Calculated properties

Task: estimate the HSEsol result for hexagonal tungsten carbide (biaxially strained by +1.5% in the (11-20) plane).
Answer: density of states within about 0.2 eV of the Fermi level 0.085 states/eV per atom, energy relative to the unstrained cell 14.16 meV/atom and mean in-plane stress, positive in tension 14.71 GPa

Task: estimate the MACE-MPA-0 (machine-learned potential) result for URhIn [P-62m] (+0.5% biaxial strain in the (0001) plane).
Answer: volume 21 Å³ per atom

Q: What does PBEsol give for BaIrSiO6 [P312]?
A: The density of states within about 0.2 eV of the Fermi level is 0.633 states/eV per atom, the spin polarisation near the Fermi level is 26.62 % and the largest spin moment on one atom is 0.714 μB.

Task: estimate the rVV10 result for Ti2VMoSe8 [Cm].
Answer: net magnetic moment 0.1 μB per atom

Q: What does LDA give for W2CoNiAl4 [P4/mmm]?
A: The density of states within about 0.2 eV of the Fermi level is 0.390 states/eV per atom.

Q: What does r2SCAN give for La2TaNbO8 [C2] (biaxially strained by -0.8% in the (100) plane) (remark: doubtful)?
A: The hole mass (harmonic mean over directions) is 2.075 m_e.

Q: What does rev-vdW-DF2 give for In2ZrCl6 [R-3] (lattice fixed to that of In2ZrBr6)?
A: The calculated smallest direct gap is 2.967 eV.

Task: estimate the PBEsol result for CdPt2Al [P4/mmm] (remark: without LO-TO splitting).
Answer: highest zone-center phonon frequency 348 cm⁻¹

Task: estimate the PBEsol result for Pb3Sn2HgSe6 [C2/m].
Answer: lowest optical phonon at the zone centre (negative if imaginary) 25.12 cm⁻¹

Task: estimate the PBEsol result for Nd3GeN [Pm-3m].
Answer: density of states within about 0.2 eV of the Fermi level 5.025 states/eV per atom, spin polarisation near the Fermi level 96.56 % and largest spin moment on one atom 3.178 μB

Task: estimate the HSE06 result for ZnSnAsP [I212121] (uniaxial [100] strain of +1.2%).
Answer: calculated band gap 1.1 eV

Task: estimate the mBEEF result for In3NSb2 [Cm] (remark: doubtful: the cells may differ in a second way, such as a distortion that only some of them made, so their differences needn't come from the stated change).
Answer: density of states within about 0.2 eV of the Fermi level 0.354 states/eV per atom